Simulation summary

Formula & Space group & System & Theory & Result \\
\hline
orthorhombic NbCu$_2$CoAl$_2$ & Pmma, No. 51 & uniaxial [010] strain of +2%, laterally clamped & DFT-HSE06 & N(E) within ~0.4 eV of E$_F$ 0.382 states/eV per atom; E$_{strained}$ − E$_{unstrained}$ 3.416 meV atom⁻¹; σ (uniaxial, tension positive) 3.816 GPa \\
tetragonal CaCu$_2$O$_2$ & I4$_1$/amd, No. 141 & - & SevenNet-l3i5 (machine-learned potential) & volume per atom 13.5 Å3/atom \\